Computed values

We ran r2SCAN+D3(BJ) on 2H-TaS2 in P63/mmc and found that its density of states N(E) averaged over approximately EF ± 0.2 eV is 0.759 states/eV per atom.